r²SCAN+rVV10 run on β-phase ZrF4(100) with a single added ZrF4 unit, reaction Zr(OH)* + F* + H2O(g) → Zr(OH)2* + HF(g) at the added Zr atom (originally bonded to 6 F), lateral cell area of 1.54 nm² (remark: not checked against measurements) finished: reaction energy for uptake of the ligand = 0.20 eV
ωB97M-V//r²SCAN+rVV10 run on unfunctionalized hexagonal La2O3(0001), reaction LaCl3* + PMe3(g) → LaCl3(PMe3)* at a top La atom (originally bonded to 6 O), lateral cell area of 1.20 nm² (remark: not checked against measurements; a state may be metastable) finished: reaction energy for uptake of the ligand = -0.46 eV
r²SCAN+rVV10 run on (001) SnF4, reaction Sn(THF)* + THF(g) → Sn(THF)2* at a top Sn atom (originally bonded to 6 F), lateral cell area of 1.65 nm² (remark: not checked against measurements; a state may be metastable) finished: reaction energy for uptake of the ligand = -0.45 eV
rev-vdW-DF2//r²SCAN+rVV10 run on fluorine-terminated m-ZrO2(-111) with a F surface density of 18.0 nm⁻², reaction Zr(hfac)3* + F* + Hhfac(g) → Zr(hfac)4* + HF(g) at a top Zr atom (originally bonded to 6 F; already out on the surface, 6.4 Å from its lattice site), rebuilt surface, 1.33 nm² simulation cell (remark: not checked against measurements; crowded by its periodic images; the last uptake includes an O atom's return to its site; the surface has many rebuilt forms, and lower ones may exist; the surface is metastable, as it has a lower form) finished: reaction energy for uptake of the ligand = 0.58 eV
r²SCAN+rVV10 run on clean In2O3(111) slab with the bixbyite structure, reaction InCl3* + PMe3(g) → InCl3(PMe3)* at a top In atom (originally bonded to 5 O), lateral cell area of 1.78 nm² (remark: not checked against measurements; a state may be metastable; the last uptake includes an O atom's return to its site) finished: reaction energy for uptake of the ligand = -1.12 eV
rev-vdW-DF2//r²SCAN+rVV10 run on (10-14) MnCl2, reaction Mn* + Cl* + CH3OH(g) → Mn(OCH3)* + HCl(g) at a top Mn atom (originally bonded to 5 Cl), lateral cell area of 1.58 nm² (remark: not checked against measurements) finished: reaction energy for uptake of the ligand = 0.42 eV
rev-vdW-DF2//r²SCAN+rVV10 run on (0001) surface of fluorinated α-Al2O3, 10.2 F atoms/nm², reaction Al* + NMe3(g) → Al(NMe3)* at a top Al atom (originally bonded to 3 F and 3 O), rebuilt surface, 1.37 nm² simulation cell (remark: not checked against measurements; a state may be metastable; the surface has many rebuilt forms, and lower ones may exist) finished: reaction energy for uptake of the ligand = -1.62 eV
r²SCAN+rVV10 run on (111) CaF2, reaction Ca(HCOO)* + F* + HCOOH(g) → Ca(HCOO)2* + HF(g) at a top Ca atom (originally bonded to 7 F), lateral cell area of 1.52 nm² (remark: not checked against measurements) finished: reaction energy for uptake of the ligand = 0.10 eV